Li_Zn (site 4 of 5) in Mg3Zn5S5Se3 [Pm] (site fraction 1/10) was studied in PBEsol, where its substitutional energy equals 0.39 eV. Within HSE06, F_i (q = 0) in ordered Sn0.5Ge0.125Si0.375 [Amm2] (32-atom simulation cell, with respect to the elemental phases) (remark: doubtful: it includes the strain energy of another functional's geometry) is found to have a formation energy E_f of -2.14 eV. Ga5Al3As4Sb4 [Cm] was studied in r²SCAN, where its lattice parameter along the a axis equals 27.38 Å, its unit cell dimension b equals 4.182 Å and its lattice constant c equals 7.247 Å. Sc3CuCd3Si2 [P-62m] was studied in r²SCAN, where its calculated E_gap equals 0.00 eV. Within DD-r2SCANH, NaLa2FeO6 [R-3] is found to have a calculated maximum gap around the Fermi energy of 2.884 eV, a calculated energy gap between occupied and unoccupied states of 2.884 eV and a maximum site-projected spin moment of 2.730 μ_B. Be6Mn8Si6O24SeS [P23] was studied in LAK (remark: not the ground state; doubtful: it includes the strain energy of another functional's geometry), where its E_f equals -2.69 eV atom⁻¹. Ag3SF2 [C2/m] was studied in PBEsol, where its lattice parameter along the a axis equals 5.963 Å, its unit cell dimension b equals 11.21 Å and its lattice constant c equals 3.410 Å. Within SOGGA11, S_Se (q = 0) (site 7 of 7) in ordered ZnS0.125Se0.875 [R3m] (48-atom simulation cell, with respect to the elemental phases) (remark: doubtful: it includes the strain energy of another functional's geometry) is found to have a formation energy E_f of -0.14 eV. Within HISS, CaGa2Sn(100) surface [Pnma] (film 10.7 angstroms in thickness) (remark: doubtful: it includes the strain energy of another functional's geometry) is found to have a specific surface energy of 0.65 J/m^2. Within HSE06+D3(BJ), Sc_Ti (site 2 of 2) in Hf2Ti2SSe7 [P3m1] (25% Sc doping) (remark: doubtful: the average over energy may be far from the value at the Fermi level itself, and can even change the other way) is found to have a DOS within ~0.4 eV of EF of 0.114 states/eV per atom. Within PET-OMat-S (machine-learned potential), RhAu2Zn3 [P4/mmm] is found to have a second-order elastic constant C44 of 45.72 GPa, a Poisson's ratio (Hill) of 0.374, a longitudinal wave velocity of the polycrystalline aggregate of 3.667 km/s, a transverse sound velocity vt of the polycrystalline aggregate of 1.646 km/s and an elastic Debye temperature θD of 222.2 K. Within r²SCAN, a neutral Cd vacancy (site 4 of 5) in Cd5HgSeTe5 [P3m1] (36-atom cell) is found to have a mean radial displacement of the defect's first coordination shell (positive outward) of -0.246 Å and a largest atomic shift in the host crystal of 0.279 Å. Te_P in YNiP2 [I-4m2] (site fraction 1/18) was studied in GAM, where its substitutional energy equals 1.31 eV. Within r2SCAN+D3(BJ), ScZrRuAg(110) surface [P4mm] (film 9.0 angstroms in thickness) is found to have a DOS within ~0.2 eV of EF of 0.656 states/eV per atom. Within r²SCAN, a neutral S vacancy in Ag2Ti2HfS6 [P-31m] (33-atom cell) is found to have a mean radial displacement of the defect's first coordination shell (positive outward) of -0.411 Å and a largest atomic shift in the host crystal of 1.403 Å. ScCuB [Cmcm] was studied in LDA (remark: doubtful: it includes the strain energy of another functional's geometry), where its E_f equals -0.50 eV atom⁻¹. La substituting for Y in YPtSn [P31m] (1 in 9) was studied in LDA (remark: doubtful: it includes the strain energy of another functional's geometry), where its substitutional energy equals 0.28 eV. A (100) thin film of BaMnN3 (≈8-Å-thick layer with the outermost Mn substituted by Tc, indices in the ordered crystal's lattice basis) was studied in HSE06, where its vacuum work function equals 3.85 eV. La4Sn2O [I4/mmm] was studied in r2SCAN+D3(BJ)-ATM, where its E_f equals -1.49 eV atom⁻¹. The (10-10) surface of ScZr8 [P6/mmm] (22.3 Å film) was studied in PBEsol, where its vacuum work function equals 4.24 eV. BaPtZnIn [R3m] was studied in MACE-MPA-0 (machine-learned potential) (remark: without LO-TO splitting), where its highest Γ-point phonon frequency equals 172 cm⁻¹. Within PBEsol, Y2Ta2C3(001) surface [C2/m] (film 10.9 angstroms in thickness) is found to have a vacuum work function of 3.84 eV. Within r²SCAN, a neutral Mg vacancy in a sheet of Mg2MnI6 (36-atom cell) is found to have a vacuum work function of 6.14 eV. Within r²SCAN, Ga substituting for Si (site 3 of 5) in Ge2Si5C5 [P3m1] (1 in 20) is found to have a lattice parameter along the a axis of 3.182 Å, a lattice constant c of 16.76 Å, an average of the 4 shortest interatomic distances from the doping site of 2.430 Å and a relative change in mean atomic volume of -0.105 %. Within PET-OMAD-S (machine-learned potential), LaPd4Zn7Ga [Cm] (long dopant–dopant distance) (remark: doubtful) is found to have an E_int of the pair (< 0 for attraction) of 0.004 eV. Within r²SCAN, CuZnRhO4 [Imma] is found to have a lattice parameter along the a axis of 5.719 Å, a unit cell dimension b of 6.015 Å and a lattice constant c of 8.809 Å. Within M06-SX, Au substituting for Cu in Cu2ZnSnSe4 [I-42m] (1 in 8) is found to have a calculated energy gap between occupied and unoccupied states of 0.758 eV. Ga2Ge2O7 [C2/m] was studied in r²SCAN, where its calculated maximum gap around the Fermi energy equals 3.339 eV and its calculated energy gap between occupied and unoccupied states equals 3.339 eV. Within PBEsol, Sr2PtIn6(10-10) surface [P-3m1] (film 11.4 angstroms in thickness) is found to have a vacuum work function of 3.18 eV. Within PBEsol, a (100) thin film of CaPd2Sn (≈8-Å-thick layer with the outermost Sn substituted by Ge, indices in the ordered crystal's lattice basis) is found to have an average distance from each atom to its closest neighbor of 2.596 Å, a geometric thickness (center to center of the outermost atoms) of 6.216 Å and a distance from a substituted site to the nearest host atom in the film of 2.423 Å. V_N (q = 0) (site 3 of 6) in Zr2Ti3CrN6 [Amm2] (24-atom simulation cell, with respect to the elemental phases) was studied in HSE06 (remark: doubtful: it includes the strain energy of another functional's geometry), where its formation energy E_f equals 2.99 eV. Within HSE06, Co_In in AgInSe2 [R-3m] (site fraction 1/7) (remark: doubtful: it includes the strain energy of another functional's geometry) is found to have a substitutional energy of 0.85 eV.